Computed values

formula	case	functional	remark	DW energy [mJ/m²]	barrier for the whole wall to move one step with oxygen crossing the cation plane [mJ/m²]	change in polarization across the wall, with oxygen crossing the cation plane [μC cm⁻²]
(100) 180° DW in polar Pca21-phase ZrO2	with the tetragonal pattern reversed and the polar layers in register, strained across the polar axis by 0% along a and -1.5% along b	DFT (PBEsol)	not checked against measurements	196	32.5	130.5